r2SCAN+rVV10 gives the reaction SiH3CH3(g) → SiH2CH3* + H* (dissociative adsorption) at two neighbouring top atoms (bare C and bare C) on otherwise hydrogen-covered 4H-SiC(000$\bar{1}$) (surface cell area 0.98 nm²) (remark: its electronic state is in doubt) a transition-state interatomic distance of the Si–C bond made in the reaction of 2.66 Å, a transition-state interatomic distance of the H–C bond made in the reaction of 1.83 Å, a transition-state interatomic distance of the Si–H bond broken in the reaction of 1.59 Å and a lower bound on the size of the imaginary frequency along the reaction coordinate at the TS of 451 1/cm.